Crystal  Symmetry  Case  Method  Remark  Result  experiment
CoPdSi4  R-3m  uniaxial [0001] strain of -3%, laterally clamped  rSCAN  doubtful: the average over energy may be far from the value at the Fermi level itself, and can even change the other way  average DOS within approximately ±0.4 eV of the Fermi level 0.195 states/eV per atom  -
Fe  I4/mmm  -  r²SCAN  -  average DOS within approximately ±0.4 eV of the Fermi level 1.160 states/eV per atom; largest single-site spin moment (m_max) 2.357 Bohr magnetons  Fe (γ, Fm-3m): ordered moment = 0.7 μB (for Fe, neutron diffraction)
Hf2Al3C4  P63/mmc  -  GGA-PBEsol  -  average DOS within approximately ±0.4 eV of the Fermi level 0.099 states/eV per atom  -
WMo3Si8  C2/m  -0.8% biaxial strain parallel to (001)  GGA-PBEsol  -  average DOS within approximately ±0.4 eV of the Fermi level 0.117 states/eV per atom; E_strained − E_unstrained 2.894 meV/atom; average in-plane stress (tensile positive) -4.294 GPa  -
Ta2WMo3C6  Cm  under uniaxial strain of +4.5% in the [001] direction  GGA-PBEsol  -  average DOS within approximately ±0.4 eV of the Fermi level 0.446 states/eV per atom  -
Mg5Co9P7  P-6  -2% uniaxial strain along [0001]  GGA-PBEsol  -  average DOS within approximately ±0.4 eV of the Fermi level 0.629 states/eV per atom; E_strained − E_unstrained 2.576 meV/atom; uniaxial stress σ (positive in tension) -3.183 GPa  -
ScBN2  P-3m1  -  LDA  -  average DOS within approximately ±0.4 eV of the Fermi level 0.278 states/eV per atom  -
Ta2WRu9  P4/mmm  +1% biaxial strain parallel to (001)  WC  -  average DOS within approximately ±0.4 eV of the Fermi level 1.026 states/eV per atom  -
Hf2ZrNbO8  Pmm2  -  RPBE  doubtful  average DOS within approximately ±0.4 eV of the Fermi level 0.257 states/eV per atom  -
Zr5SnN6  C2/m  -  LDA  -  average DOS within approximately ±0.4 eV of the Fermi level 0.327 states/eV per atom  -
KOs2O6  Fd-3m  -  GGA-PBE  -  average DOS within approximately ±0.4 eV of the Fermi level 0.584 states/eV per atom  -
WMo3Te8  Pm  2 GPa  r²SCAN  -  average DOS within approximately ±0.4 eV of the Fermi level 0.309 states/eV per atom  -
TiPt4Te6Se4  P3m1  +2.4% (0001) biaxial strain, out-of-plane dimension fixed  rev-vdW-DF2  doubtful  average DOS within approximately ±0.4 eV of the Fermi level 0.399 states/eV per atom  -
NiRu3Si8  Pm-3m  using the Co3NiSi8 cell parameters  GGA-PBE  -  average DOS within approximately ±0.4 eV of the Fermi level 0.389 states/eV per atom  -
TiNb3Ru8Al4  R-3m  -1.2% biaxial strain parallel to (0001)  MS2  -  average DOS within approximately ±0.4 eV of the Fermi level 0.262 states/eV per atom; E_strained − E_unstrained 6.021 meV/atom; average in-plane stress (tensile positive) -5.561 GPa  -
MnTi2O4 spinel  -  -  GGA-PBEsol  -  average DOS within approximately ±0.4 eV of the Fermi level 0.538 states/eV per atom; spin polarization near the Fermi level -32.84 %; largest single-site spin moment (m_max) 3.998 Bohr magnetons  -